Simulation summary

NaPaOS2 [Cmcm] was studied in r²SCAN, where its electron DOS effective mass equals 10 m_0, its effective density of states in the conduction band at 300 K equals 7.9e+20 cm^-3, its energy separation between the two lowest conduction bands equals 0.00 eV, its mh* equals 0.76 m_0, its valence-band density-of-states effective mass equals 1.4 m_0 and its NV (300 K) equals 4.3e+19 cm^-3. SrSe [P63/mmc] was studied in r2SCAN+rVV10, where its electron DOS effective mass equals 1.1 m_0, its effective density of states in the conduction band at 300 K equals 3e+19 cm^-3, its energy separation between the two lowest conduction bands equals 1.41 eV, its mh* equals 0.78 m_0, its valence-band density-of-states effective mass equals 1.2 m_0 and its NV (300 K) equals 3.3e+19 cm^-3. Li5V2N5 [C2/m] was studied in r²SCAN, where its electron DOS effective mass equals 4.6 m_0, its effective density of states in the conduction band at 300 K equals 2.5e+20 cm^-3, its energy separation between the two lowest conduction bands equals 0.11 eV, its mh* equals 1.2 m_0, its valence-band density-of-states effective mass equals 3.1 m_0 and its NV (300 K) equals 1.4e+20 cm^-3. RbKMg2P2 [No. 99] was studied in r2SCAN+rVV10, where its electron DOS effective mass equals 0.23 m_0, its effective density of states in the conduction band at 300 K equals 2.8e+18 cm^-3, its energy separation between the two lowest conduction bands equals 0.10 eV, its mh* equals 0.93 m_0, its valence-band density-of-states effective mass equals 2.6 m_0 and its NV (300 K) equals 1.1e+20 cm^-3. Within r2SCAN+rVV10, Li2Y2USe6 [C2/m] is found to have an electron DOS effective mass of 5.8 m_0, an effective density of states in the conduction band at 300 K of 3.5e+20 cm^-3, a spacing of the two lowest conduction bands in the spin channel of the CBM of 0.14 eV, a mh* of 24 m_0, a valence-band density-of-states effective mass of 14 m_0 and a NV (300 K) of 1.3e+21 cm^-3. TlPdInF6 [No. 5] was studied in r²SCAN, where its electron DOS effective mass equals 24 m_0, its effective density of states in the conduction band at 300 K equals 2.9e+21 cm^-3, its energy separation between the two lowest conduction bands equals 1.61 eV, its mh* equals 35 m_0, its valence-band density-of-states effective mass equals 24 m_0 and its NV (300 K) equals 2.9e+21 cm^-3. PrMo2SbO9 [No. 15] was studied in r²SCAN, where its electron DOS effective mass equals 3.8 m_0, its effective density of states in the conduction band at 300 K equals 1.9e+20 cm^-3, its energy separation between the two lowest conduction bands equals 0.00 eV, its mh* equals 12 m_0, its valence-band density-of-states effective mass equals 7.1 m_0 and its NV (300 K) equals 4.8e+20 cm^-3. C18H14N8 [No. 2] was studied in r2SCAN+rVV10, where its electron DOS effective mass equals 6.0 m_0, its effective density of states in the conduction band at 300 K equals 3.6e+20 cm^-3, its energy separation between the two lowest conduction bands equals 0.22 eV, its mh* equals 16 m_0, its valence-band density-of-states effective mass equals 13 m_0 and its NV (300 K) equals 1.2e+21 cm^-3.